First-principles data

According to r2SCAN+rVV10//rev-vdW-DF2, the reaction C2H5* → CH3CH* + H* on Ru(10-11) (remark: the same calculation in rev-vdW-DF2 missed its lab check) has an activation barrier relative to the adsorbed reactant of 0.27 eV.